amorphous SiO2 with 4.1 OH per nm², band of the antisymmetric C-H stretch of CH3 bonded to C (2 modes per cell) at the reacting site before the step O-H* + O-Ru(EtCp)* → (O)2Ru* + EtCpH (earlier: Ru(EtCp)(dmpd) binds at O-H and loses dmpd as Hdmpd; dmpd = 2,4-dimethylpentadienyl), 1.5 nm² cell; r2SCAN+rVV10 (remark: such values missed their lab check in r2SCAN+rVV10; one small patch, and a learned potential made the glass); harmonic wavenumber of the band's lowest mode: 3095 cm-1; harmonic wavenumber of the band's highest mode: 3106 cm-1